First-principles data

Task: estimate the PET-OMAD-S (machine-learned potential) result for the Pb_Nb defect in diniobium carbide (space group P-3m1) (1 in 18).
Answer: substitution energy 3.56 eV

Task: estimate the r2SCAN meta-GGA result for V2Ir3Al (space group P4/mmm).
Answer: lattice constant a 2.801 Å and c lattice constant 10.40 Å